HSE06 ΔSCF on r²SCAN geometries predicts that an O atom (of a hydroxyl; neighbours In at 2.14 Å (which has 5 O), In at 2.22 Å (6 O), In at 2.33 Å (5 O); H at 1.001 Å; 1.0 Å from the defect) at interstitial H (charge +1; as a hydroxyl; nearest metals In at 2.5 Å, In at 2.6 Å, In at 2.7 Å, In at 2.9 Å and In at 3.0 Å) in amorphous In-Zn mixed oxide with a molar In-to-Zn ratio of 5:1 (remark: a learned potential made the glass; without the cell's charged background, about 0.2 eV higher per unit of positive charge) has a XPS chemical shift ΔEb of the O 1s level relative to its mean in the defect-free film of 1.84 eV.
transition-state theory on ωB97M-V//r²SCAN+rVV10 gives SnCl4 adsorbed on Si(100)-(2×1), with one H on each dimer atom (1.18 nm² cell, gas at 10 Pa) (remark: not checked against measurements) a log10 θeq of the intact molecule at 250 °C, neglecting reactions of -8.0.
transition-state theory on HSE06-D3(BJ)//r²SCAN+rVV10 gives the reaction O-AlEt2* → O-AlHEt* + CH2=CH2 (β-hydride elimination; following O-H* + AlEt3 → O-AlEt2* + C2H6; the grafted Al is bonded to one O and one OH of the surface) on OH-terminated α-cristobalite SiO2(101), 4.9 single SiOH/nm² (1.63 nm² simulation cell) (remark: not checked against measurements) a log₁₀ of the first-order rate constant for barrier crossing at 100 °C, in s⁻¹ of -12.9, a log₁₀ of the first-order rate constant for barrier crossing at 200 °C, in s⁻¹ of -7.4, a log₁₀ of the first-order rate constant for barrier crossing at 300 °C, in s⁻¹ of -3.7 and a log₁₀ of the first-order rate constant for barrier crossing at 400 °C, in s⁻¹ of -1.2.
rev-vdW-DF2 on r²SCAN+rVV10 geometries predicts that the reaction P-O + H2 → P-H + H-O of one molecule with one P-O bond in B- and P-doped silica glass with B:P:Si = 3:2:14 (simulated as Si28B6P4O75) (for one 1.58 Å P–O bond chosen for a low-energy transition state, attacked P bonded to 4 O, leaving O bonded to 1 P and 1 Si with a bond angle of 122°) (remark: barely checked against measurements; the glass is a bond-switching model; probably about 0.2 eV too low, to judge by coupled cluster on molecules; the highest of 3 saddles; the H passes by way of another atom; a higher saddle may lie on the way) has a TS energy (relative to the isolated molecule and bare glass) of 1.01 eV and a barrier to reaction from the molecule's energetically most favourable state beside the bond of 1.05 eV.
transition-state theory on rev-vdW-DF2//r²SCAN+rVV10 predicts that the reaction Ru(tmm)(CO)3 → Ru(tmm)(CO)2* + CO* (Ru(tmm)(CO)3 = tricarbonyl(trimethylenemethane)ruthenium) at a full inhibitor layer of pyridine (bound by pyridine → pyridine*; 2.5 per nm²) on pristine Ru(0001) (1.57 nm² supercell, gas pressure 10 Pa) (remark: not checked against measurements; from a constrained structure, not a true saddle; the inhibitors move aside, over an unknown barrier; the top may be a constrained point on the way into the layer; with estimated vibrations) has a log10 k_fwd (k_fwd in s⁻¹, adsorbed reactant) at 250 °C of -2.8.
harmonic transition-state theory on RPBE//rev-vdW-DF2 predicts that CH3OH* + Br* → CH3O* + HBr* on Mo(110) (5.3 Br/nm² precoverage) (periodic surface cell of 1.12 square nanometres) (remark: the layer rearranges into a higher form than its reference, and a lower one may exist) has a log10 of the forward rate constant in s⁻¹ at 200 °C, per site at unit coverages of -2.5, a log10 of the forward rate constant in s⁻¹ at 300 °C, per site at unit coverages of 0.2, a log10 of the forward rate constant in s⁻¹ at 400 °C, per site at unit coverages of 2.0 and a 300 °C reverse rate constant per site at unit coverages, log10(k/s⁻¹) of 7.8.
r²SCAN+rVV10 gives the monoclinic P21/c phase of HfO2 with 3.12% of the O atoms removed for charge compensation and 12.5% of the cations replaced by Al, layer by layer, in adjacent cation planes normal to the b axis of the ferroelectric phase (Hf28Al4O62 supercell, zero stress) (remark: not checked against measurements) a Hill bulk modulus, BH of 199 GPa and a shear modulus (Voigt–Reuss–Hill average) of 90 GPa.
r²SCAN gives an O atom (neighbours Ga at 1.82 Å (which has 4 O), Zn at 1.92 Å (4 O), Zn at 1.98 Å (3 O); 2.96 Å from the defect) at interstitial H (charge -1; as H on metal; nearest metals Zn at 1.6 Å, Zn at 1.7 Å, Ga at 2.7 Å, Zn at 3.1 Å and In at 3.1 Å) in underdense amorphous InGaZnO4 of density 5.24 g/cm³ (remark: not checked against measurements; a learned potential made the glass; usually not the lowest form at this charge; without the cell's charged background, about 0.2 eV higher per unit of positive charge; with the core hole its sign may differ) an initial-state O 1s core-level binding energy shift relative to the O average in the defect-free film of -0.33 eV and a defect-induced initial-state shift in the O 1s binding energy of the same atom of -0.40 eV.
ωB97X-D3(BJ) gives the gas-phase abstraction Ru(CH3)Cp(CO)2 + H → Ru(CH2)Cp(CO)2 + H2 an entropy of reaction at 298 K and 1 bar of 32.2 J/(mol K) and a ΔZPVE from reactants to products of -11.0 kJ/mol.
HSE predicts that a vacancy of N next to a vacancy of Si in Si2N2O (space group Cmc21) (charge 0, spin 1/2, about C1 symmetry, nucleus: Si with 1 O at 1.63 Å and 3 N at 1.72 to 1.73 Å, 1.72 Å from the atom with the most spin, mean of 2 alike) (remark: the isotropic part lacks core polarization) has a ²⁹Si Fermi contact term of 31.2 MHz and an axial component b of the ²⁹Si hyperfine tensor (A∥ = a + 2b) of -0.66 MHz.
r²SCAN ΔSCF predicts that Ti on Hf's site next to interstitial O in monoclinic HfO2 (space group P21/c) (charge 0, on the O site with 3 Hf at 2.04 to 2.14 Å, atom: Hf with 8 O at 2.06 to 2.27 Å, 2.2 Å from the defect) (remark: such values missed their lab check, which had only other elements; the frozen core may make Hf's shifts 10 to 20% too large) has a Hf 4f core-level shift (CLS) referenced to the ideal bulk crystal of 0.23 eV, an initial-state Hf 4f binding-energy shift with respect to the pristine crystal of 0.29 eV and a final-state relaxation contribution to the Hf 4f BE shift from the perfect-lattice value of -0.06 eV.
PBEsol + a Boltzmann size-effect model gives B2 MgAu (space group Pm-3m) (averaged over orientations, single crystal with fully diffuse surfaces) (remark: not checked against measurements; its bulk resistivity comes from a calculation that missed its lab check) a film resistivity ρ at t = 5 nm, T = 295 K of 13.8 uOhm cm, a film resistivity ρ at t = 10 nm, T = 295 K of 9.86 uOhm cm, a film resistivity ρ at t = 20 nm, T = 295 K of 7.71 uOhm cm and a film resistivity ρ at t = 50 nm, T = 295 K of 6.37 uOhm cm.
RPBE//rev-vdW-DF2 gives Al(C2H5)Cl2 adsorbed on Al-terminated RuAl(100) (remark: the same calculation in rev-vdW-DF2 missed its lab check) a binding energy to the surface (negative if bound) of -1.30 eV and a formation energy ΔEf with respect to solid aluminum and gaseous CH4, HCl and H2 of -1.80 eV.
r²SCAN predicts that Ge-substituted InGaZnO4 (R3m, 25% of the In sublattice, 3.1×10²¹ cm⁻³) (Ga/Zn layer-ordered crystal, periodic neutral dopants, pristine r2SCAN cell, no SOC) (remark: not checked against measurements) has an electron–dopant scattering potential (rms matrix element × cell volume) for states 1.12 Å⁻¹ apart and 2.69 eV from the band edge of 19 eV Å³.
LAK on r²SCAN geometries gives a Zn atom (bonded to 4 O; 3.64 Å from the defect) at an O vacancy (charge +2; the missing O was bonded to 1 In, 1 Ga and 1 Zn; nearest metals Zn at 2.1 Å, Ga at 2.7 Å, In at 2.9 Å, Zn at 3.4 Å and Ga at 3.5 Å) in In-Ga-Zn oxide (amorphous, 1:2:1 metal atomic ratio) (remark: such values missed their lab check; a learned potential made the glass; includes a lasting rearrangement of the glass) a C_Q(⁶⁷Zn) of 20.0 MHz.
scalar-relativistic CCSD(T) predicts that an isolated system of one neutral neon atom and one neutral calcium atom (zero of energy at infinitely separated atoms, lowest electronic state obtained) (remark: not checked against measurements) has an interaction energy at a separation of 0.4 Å of 946.2 eV, an interaction energy at a separation of 0.45 Å of 706.9 eV, an interaction energy at a separation of 0.5 Å of 521.5 eV, an interaction energy at a separation of 0.6 Å of 289.6 eV, an interaction energy at a separation of 0.7 Å of 171.0 eV and an interaction energy at a separation of 0.8 Å of 107.5 eV.
PBEsol on r²SCAN geometries predicts that slip by 1/6[11-2] on (111) in BN (space group F-43m) (in the glide set, with 10×10²⁰ free holes per cm³) (remark: not checked against measurements) has an unstable stacking fault energy γ_usf with relaxation only normal to the slip plane of 3143 mJ/m² and a generalised stacking fault energy at complete slip, with relaxation restricted to the normal direction of 173 mJ/m².
r²SCAN predicts that an In atom (bonded to 4 O; to 5 O without the defect; 2.63 Å from the defect) at an O vacancy holding one H (charge +1; as H on metal; the missing O was bonded to 2 In and 1 Ga; nearest metals Ga at 1.8 Å, In at 2.6 Å, In at 2.6 Å, Ga at 2.9 Å and In at 3.6 Å) in amorphous In-Ga mixed oxide with a molar In-to-Ga ratio of 3:1 (remark: such values missed their lab check, which had only other elements; a learned potential made the glass) has a ¹¹⁵In nuclear quadrupole coupling constant (C_Q) of -338 MHz and an electric field gradient asymmetry parameter of 0.70.
r²SCAN predicts that the 180° DW on (010) in o-ZrO2 (Pca21) (tetragonal-like pattern retained with a half-cell shift of the polar layers, biaxial strain of -3% normal to the polar axis) (remark: not checked against measurements) has a domain wall formation energy per unit area of 322.8 mJ/m², a barrier for the whole wall to move one step, with oxygen staying in its cation tetrahedron of 24.1 mJ/m² and a polarization step across the wall, oxygen staying in its cation tetrahedron of 125.6 μC cm⁻².
ωB97X-D3(BJ) gives the post-reaction complex of the silylation MoCl4 + Si2H6 → Mo(SiH3)Cl3 + SiH3Cl in the gas phase (total spin 1) a Si–Cl distance (bond formed in the reaction) of 2.10 angstrom and a Mayer bond index of the Si-Cl bond that the reaction creates of 0.94.
ωB97M-V//ωB97X-D3(BJ) predicts that gas-phase elimination of atomic hydrogen from BH2(PH3)⁺ yielding BH(PH3)⁺ (remark: not checked against measurements) has a dissociation energy at 0 K of 4.58 eV.
ωB97X-D3(BJ) gives gaseous ZnH(OH) (name: hydrido(hydroxo)zinc) an energy of zero-point vibrations of 0.514 eV.
r²SCAN-D4//ωB97X-D3(BJ) predicts that the post-reaction complex of the ligand exchange NiCl2 + Al(CH3)3 → Ni(CH3)Cl + Al(CH3)2Cl in the gas phase (total spin 1) (remark: not checked against measurements) has a ΔH(298 K) relative to separated reactants of -161.4 kJ/mol.
r²SCAN+rVV10 gives a vacuum-separated Hf0.5Zr0.5O2 (110) slab containing 8 cation planes and constructed from the non-centrosymmetric orthorhombic structure (space group Pca2_1) ([001] polar axis, Hf and Zr on alternating atomic planes, H2O adsorbed on both surfaces at 5 per 37 Å² each) (remark: not checked against measurements) a mean cation–OH bond distance for 3-fold coordinated OH at the surface of 2.24 angstrom, a mean Bader charge qB of surface OH species shared by 3 metal centres of -0.69 e, an avg. Bader charge of surface H2O (no cation bonds) of -0.01 e, a mean H2O–cation bond distance for surface H2O with 1 cation neighbour of 2.22 angstrom and an average Bader charge of surface H2O bonded to 1 cation of -0.01 e.
r²SCAN predicts that complex of one Al atom on an Li site and one Li vacancy in Al3Li (space group #221) (remark: this method missed its lab check on diffusion in compounds) has a migration energy of 1.32 eV, a Q (formation plus migration), stoichiometric crystal at 300 °C of 2.21 eV and a migration barrier relative to the lowest metastable state along the path of 0.91 eV.
HSE06//r²SCAN+rVV10 predicts that bare α-Al2O3(0001) (remark: a thin slab's edges, which may be those of its other face) has a valence band edge position vs. vacuum of -7.37 eV.
r²SCAN ΔSCF on HSE06 geometries gives an N atom (bonded to 1 H at 1.01 Å and 2 Si at 1.73 to 1.75 Å; bonded to the added H; 0.7 Å into the 4H-SiC from the interface) at a Si vacancy with added 4 H (charge 0; 1.9 Å into the 4H-SiC from the interface) in a stack of nitrided 4H-SiC(11-20)/SiO2 stack (remark: atoms' shifts narrowly missed their lab check; one small model of the interface) a ΔBE (N 1s, same atom, with defect minus without) of 0.53 eV.
r²SCAN gives a complex of scandium at the gallium position and hydrogen at an interstitial site in wurtzite GaN (charge +1, Cs symmetry, local vibrational mode: the 2nd highest of 5, a bend or wag of H across its bond to N) a harm. freq. of 1003 1/cm.
transition-state theory on r²SCAN-D4//PBE0-D3(BJ) predicts that the gas-phase reaction BMe2(NHtBu) → BMe2(NH2) + Me2C=CH2 (remark: not checked against measurements) has a log10 of the high-pressure-limit unimolecular rate constant k∞ in s⁻¹ at 200 °C of -20.0, a log10 of the high-pressure-limit unimolecular rate constant k∞ in s⁻¹ at 300 °C of -14.1 and a log10 of the high-pressure-limit unimolecular rate constant k∞ in s⁻¹ at 400 °C of -9.9.
transition-state theory on optB88-vdW//r²SCAN+rVV10 gives the reaction MoCl5 → MoCl4* + Cl* at a full inhibitor layer of acetylacetone (enol) (bound by Hacac → C5H7O2* + H*; 2.6 per nm²), less one molecule per cell, on bare C54-TiSi2(001) (1.57 nm² cell, gas at 10 Pa) (remark: not checked against measurements; from a constrained structure, not a true saddle; other bonds change too; the inhibitors move aside, over an unknown barrier; the slab has a lower form; with estimated vibrations) a lg(k_rev/s⁻¹), T = 400 °C of 6.6.
rev-vdW-DF2 gives 2-atom rhodium cluster on an unsupported MoS2 monolayer with one out of 16 upper-layer S atoms missing (not reacted with the substrate) (remark: the same calculation in r2SCAN+rVV10 missed its lab check; only one of the forms has an atom in the vacancy) an energy of the heaped or upright form less the flat-lying form of 3.33 eV.
r²SCAN gives the (32-52) twin boundary in hcp Zr (remark: r2SCAN puts another bulk phase lower; a lower structure may exist; may depend on the cell's size) a radius of the largest interstitial hole, to the nearest nucleus of 2.29 angstrom.